Computed values

| Crystal | Case | Theory | Remark | Ionisation energy (mean of both faces) [eV] | Electron affinity (mean of both faces) [eV] | Computed band gap (counting any surface states) [eV] |
|---|---|---|---|---|---|---|
| antipolar Pbca HfO2 (011) slab in vacuum (12 cation layers) | indexed on a 10.0 × 5.2 × 5.0 Å cell, bare | one-shot HSE06 on r2SCAN+rVV10 orbitals and geometries | not checked against measurements; the k-mesh can miss a band edge | 7.46 | 1.67 | 5.79 |